First-principles data

Calculations on LiSr2Fe2N3 (C2/c) with DFT (r2SCAN) yield a shear modulus μ of 44 GPa and a Young's modulus (Y) of 111 GPa. With DFT (r2SCAN), we obtain for CrPt8 (I4/mmm, #139) a shear modulus μ of 73 GPa and a Young's modulus (Y) of 201 GPa.